Calculated properties

When a Ga atom (bonded to 4 O at 1.79 to 1.91 Å) in a-InGaZnO4 model prepared by cooling at 3 K/ps (defect-free, quenched sample 7) is calculated with r2SCAN with semicore states (remark: such values missed their lab check; a learned potential made the glass), the quadrupole coupling C_Q of ⁷¹Ga is -17.7 MHz.
When a Ga atom (bonded to 4 O; to 5 O without the defect; 2.57 Å from the defect) at an O vacancy holding two H (charge +2; as one H on metal and a hydroxyl; the missing O was bonded to 1 In and 2 Ga; nearest metals In at 2.0 Å, Ga at 2.2 Å, Ga at 2.2 Å, Ga at 3.2 Å and In at 3.3 Å) in amorphous In-Ga oxide (In:Ga = 1:1) is calculated with HSE06 on r2SCAN geometries (remark: such values missed their lab check; a learned potential made the glass; the structure isn't a minimum in HSE06), the quadrupole coupling C_Q of ⁷¹Ga is 28.5 MHz.
When a Ga atom (bonded to 5 O at 1.90 to 1.95 Å) in amorphous indium gallium oxide with an atomic In:Ga ratio of 1:5 (defect-free, quenched sample 1) is calculated with r2SCAN with semicore states (remark: such values missed their lab check; a learned potential made the glass), the quadrupole coupling C_Q of ⁷¹Ga is 14.7 MHz.
We ran HSE06 on r2SCAN geometries on a Ga atom (bonded to 5 O; 3.53 Å from the defect) at an O vacancy holding one H (charge -1; as H on metal; the missing O was bonded to 3 Ga; nearest metals Ga at 1.3 Å, Ga at 2.0 Å, Ga at 2.4 Å, Ga at 3.0 Å and Ga at 3.5 Å) in amorphous gallium zinc oxide with an atomic Ga:Zn ratio of 5:1 (remark: such values missed their lab check; a learned potential made the glass; metals trap two of the electrons, and in HSE06 such forms are almost never as stable as charge +1) and found that its quadrupole coupling C_Q of ⁷¹Ga is 12.1 MHz.
When a Ga atom (bonded to 4 O; to 5 O without the defect; 3.17 Å from the defect) at an O vacancy (charge +2; the missing O was bonded to 3 Ga; nearest metals Ga at 2.1 Å, Ga at 2.4 Å, Ga at 3.0 Å, Ga at 3.2 Å and Ga at 3.5 Å) in amorphous Ga2O3 (a-Ga2O3) is calculated with LAK on r2SCAN geometries (remark: such values missed their lab check; a learned potential made the glass; the structure isn't a minimum in HSE06; includes a lasting rearrangement of the glass), the quadrupole coupling C_Q of ⁷¹Ga is -12.4 MHz.
We ran r2SCAN on a Ga atom (with a share of the trapped electrons; neighbours O at 1.87, 1.87 and 1.89 Å; nearest metal In at 2.49 Å; 1.61 Å from the defect) at an O vacancy (charge 0; the missing O was bonded to 1 In and 2 Ga; nearest metals Ga at 1.6 Å, Ga at 1.8 Å, In at 2.2 Å, Ga at 3.2 Å and Ga at 3.5 Å) in amorphous In-Ga oxide (In:Ga = 1:2) (remark: such values missed their lab check; a learned potential made the glass; the sign means little, as η is near 1) and found that its quadrupole coupling C_Q of ⁷¹Ga is 16.4 MHz and its field-gradient asymmetry η is 0.96.
When a Ga atom (bonded to 4 O; 3.78 Å from the defect) at an O vacancy holding one H (charge -1; as H on metal; the missing O was bonded to 2 Ga and 2 Zn; nearest metals Ga at 1.5 Å, Ga at 1.6 Å, Zn at 1.9 Å, Zn at 2.4 Å and Zn at 2.9 Å) in amorphous gallium zinc oxide with an atomic Ga:Zn ratio of 1:1 is calculated with LAK on r2SCAN geometries (remark: such values missed their lab check; a learned potential made the glass; metals trap two of the electrons, and in HSE06 such forms are almost never as stable as charge +1), the quadrupole coupling C_Q of ⁷¹Ga is -15.4 MHz.
When a Ga atom (bonded to 4 O at 1.79 to 1.89 Å) in a-InGaZnO (In:Ga:Zn = 1:3:6) (defect-free, quenched sample 1) is calculated with r2SCAN with semicore states (remark: such values missed their lab check; a learned potential made the glass), the quadrupole coupling C_Q of ⁷¹Ga is 17.3 MHz.
When a Ga atom (bonded to 4 O; 3.59 Å from the defect) at an O vacancy holding one H (charge -1; as H on metal; the missing O was bonded to 1 Ga and 3 Zn; nearest metals Zn at 1.4 Å, Zn at 1.9 Å, Zn at 2.0 Å, Ga at 2.3 Å and Zn at 3.3 Å) in amorphous gallium zinc oxide with an atomic Ga:Zn ratio of 1:5 is calculated with HSE06 on r2SCAN geometries (remark: such values missed their lab check; a learned potential made the glass; it may ionize in a larger cell; metals trap two of the electrons, and in HSE06 such forms are almost never as stable as charge +1), the quadrupole coupling C_Q of ⁷¹Ga is 6.2 MHz.
When a Ga atom (bonded to 4 O; 3.63 Å from the defect) at interstitial H (charge -1; as a hydroxyl; nearest metals Zn at 2.4 Å, Zn at 2.5 Å, Ga at 2.5 Å, Zn at 2.8 Å and In at 3.1 Å) in a-InGaZnO (In:Ga:Zn = 1:3:2) is calculated with r2SCAN (remark: such values missed their lab check; a learned potential made the glass; metals trap two of the electrons, and in HSE06 such forms are almost never as stable as charge +1; includes a lasting rearrangement of the glass), the quadrupole coupling C_Q of ⁷¹Ga is -21.4 MHz and the field-gradient asymmetry η is 0.49.